First-principles data

| Compound | Symmetry | System | Functional | Mean NN distance [Å] | Slab thickness between the outermost nuclei [Å] | Shortest interatomic distance [Å] |
|---|---|---|---|---|---|---|
| Sc6Se5 | C2/m | (110) surface, 10.8 Å film | r2SCAN | 2.623 | 9.494 | 2.537 |